Computed values

[ωB97X-D3(BJ)] gaseous Si(NMe2)3⁻, singlet, anion of: tris(dimethylamido)silicon: length of the shortest bond between central Si and ligand N = 1.817 angstrom, longest center-to-ligand Si–N distance = 1.841 angstrom, smallest N–Si–N bond angle = 95 degrees, max. bond angle N-Si-N = 107 degrees